With r2SCAN+rVV10//rev-vdW-DF2, we obtain for the reaction Rh(acac)(cod)(g) + 24 H2O(g) → Rh(s) + 13 CO2(g) + 67/2 H2(g) (acac: acetylacetonate, cod: 1,5-cyclooctadiene) (remark: this method missed its lab check, putting depositions too far uphill) a reaction energy without zero-point or thermal corrections of 15.06 eV, a Gibbs free energy of reaction at 200 °C and 1 bar partial pressure of each gas of -2.37 eV, a Gibbs free energy of reaction at 300 °C and 1 bar partial pressure of each gas of -4.74 eV and a Gibbs free energy of reaction at 400 °C and 1 bar partial pressure of each gas of -7.21 eV. With r2SCAN+rVV10//rev-vdW-DF2, we obtain for the reaction 2 MoOF4(g) + 3/2 CH3OH(g) → Mo(s) + MoO2F2(g) + 3/2 CO(g) + 6 HF(g) (remark: this method missed its lab check, putting depositions too far uphill) a reaction energy without zero-point or thermal corrections of 4.95 eV, a Gibbs free energy of reaction at 200 °C and 1 bar partial pressure of each gas of 1.34 eV, a Gibbs free energy of reaction at 300 °C and 1 bar partial pressure of each gas of 0.66 eV and a Gibbs free energy of reaction at 400 °C and 1 bar partial pressure of each gas of -0.03 eV. With rev-vdW-DF2, we obtain for the reaction 8/7 MoSi2(s) + MoBr4(g) → 3/7 Mo5Si3(s) + SiBr4(g) (remark: this method missed its lab check, putting depositions too far uphill) a reaction energy without zero-point or thermal corrections of -1.67 eV, a Gibbs free energy of reaction at 200 °C and 1 bar partial pressure of each gas of -1.53 eV, a Gibbs free energy of reaction at 300 °C and 1 bar partial pressure of each gas of -1.50 eV and a Gibbs free energy of reaction at 400 °C and 1 bar partial pressure of each gas of -1.47 eV. Calculations on the reaction 3/4 WSi2(s) + WOCl4(g) → 1/2 SiO2(s) + 7/4 W(s) + SiCl4(g) with RPBE//rev-vdW-DF2 (remark: this method missed its lab check, putting depositions too far uphill) yield a reaction energy without zero-point or thermal corrections of -2.39 eV, a Gibbs free energy of reaction at 200 °C and 1 bar partial pressure of each gas of -2.21 eV, a Gibbs free energy of reaction at 300 °C and 1 bar partial pressure of each gas of -2.18 eV and a Gibbs free energy of reaction at 400 °C and 1 bar partial pressure of each gas of -2.15 eV. Calculations on the reaction Ru(CO)5(g) + 5 O3(g) → Ru(s) + 5 CO2(g) + 5 O2(g) with r2SCAN+rVV10//rev-vdW-DF2 (remark: this method missed its lab check, putting depositions too far uphill) yield a reaction energy without zero-point or thermal corrections of -21.55 eV, a Gibbs free energy of reaction at 200 °C and 1 bar partial pressure of each gas of -23.66 eV, a Gibbs free energy of reaction at 300 °C and 1 bar partial pressure of each gas of -24.13 eV and a Gibbs free energy of reaction at 400 °C and 1 bar partial pressure of each gas of -24.58 eV. With RPBE//rev-vdW-DF2, we obtain for the reaction Ir(MeCp)(chd)(g) + 9/4 CH3OH(g) → Ir(s) + 6 C2H4(g) + 9/4 CO(g) (chd: 1,3-cyclohexadiene) (remark: this method missed its lab check, putting depositions too far uphill) a reaction energy without zero-point or thermal corrections of 2.75 eV, a Gibbs free energy of reaction at 200 °C and 1 bar partial pressure of each gas of -1.75 eV, a Gibbs free energy of reaction at 300 °C and 1 bar partial pressure of each gas of -2.58 eV and a Gibbs free energy of reaction at 400 °C and 1 bar partial pressure of each gas of -3.41 eV. With optB88-vdW//rev-vdW-DF2, we obtain for the reaction 1/3 [CuCl]3(g) + 1/3 NH3(g) → Cu(s) + 1/6 N2(g) + HCl(g) (remark: this method missed its lab check, putting depositions too far uphill) a reaction energy without zero-point or thermal corrections of 0.08 eV, a Gibbs free energy of reaction at 200 °C and 1 bar partial pressure of each gas of -0.26 eV, a Gibbs free energy of reaction at 300 °C and 1 bar partial pressure of each gas of -0.31 eV and a Gibbs free energy of reaction at 400 °C and 1 bar partial pressure of each gas of -0.37 eV. With r2SCAN+rVV10//rev-vdW-DF2, we obtain for the reaction 3 Rh(CH2CHCH2)(CO)2(g) + 8 SiH2I2(g) → Rh3Si4(s) + 4 SiI4(g) + 3 CH3CHCH2(g) + 6 CO(g) + 13/2 H2(g) (remark: this method missed its lab check, putting depositions too far uphill) a reaction energy without zero-point or thermal corrections of -3.59 eV, a Gibbs free energy of reaction at 200 °C and 1 bar partial pressure of each gas of -8.18 eV, a Gibbs free energy of reaction at 300 °C and 1 bar partial pressure of each gas of -9.08 eV and a Gibbs free energy of reaction at 400 °C and 1 bar partial pressure of each gas of -9.97 eV.